According to HSE06@PBE, the (010) surface of HfSiO4 (space group Cmmm) (9.8 Å film) has an electron affinity of 5.1 eV.
At the r2SCAN+D4 level, the (001) facet of orthorhombic InS (3.9 Å slab) shows an electron affinity of 3.9 eV.
According to PBEsol, a 2D slab of α-SnO (3L) has an electron affinity of 3.9 eV. Measurements on SnO (P4/nmm) find an electron affinity of 3.8 eV (printed film about 4 nm thick, UPS).
At the PBE+D3 level, the (010) surface of Cd3Zn2Se4Te (space group Cm) (6.5 Å film) shows an electron affinity of 3.7 eV.
According to PBE+D3(BJ), a 2D slab of NiTiCl₆ (space group R3) (1-layer) has an electron affinity of 5.6 eV.
According to r2SCAN+rVV10, the (110) facet of rutile TiO₂ (space group P4₂/mnm) (13.0 Å slab) has an electron affinity of 5.2 eV. Experiment gives TiO2 (rutile, P42/mnm) an electron affinity of 4 eV.
At the PBE+D3(BJ) level, the (112̄0) facet of CuPt-ordered In₂PAs (8.5 Å slab) shows an electron affinity of 3.7 eV.
According to LDA, the (001) facet of trirutile-type MgTa₂O₆ (9.2 Å slab) has an electron affinity of 5.2 eV.
At the PW91 level, the (112̄0) facet of Si₂CGe (space group R3m) (3.5 Å slab) shows an electron affinity of 4.1 eV.
According to PBEsol, the (110) facet of CdO (space group F4̄3m) (9.0 Å slab) has an electron affinity of 5.2 eV.
According to PBE, the (101̄1) facet of Li₂SnN₂ (space group P3̄m1) (10.1 Å slab) has an electron affinity of 2.6 eV.
At the PBE level, the (110) facet of chalcopyrite AgInTe₂ (9.3 Å slab) shows an electron affinity of 4.2 eV.
At the PBEsol level, the (112̄0) facet of MgSiO₃ (space group R3c) (9.8 Å slab) shows an electron affinity of 3.6 eV.
At the r2SCAN+D4 level, a sheet of Bi2Te3 shows an electron affinity of 4.3 eV.
According to HSEsol, a sheet of HfZrN2I2 (space group R3m) (2 layers) (remark: doubtful) has an electron affinity of 4.0 eV.
According to PBE, the (010) surface of AlGa5P6 (space group Cm) (17.5 Å film) has an electron affinity of 4.2 eV.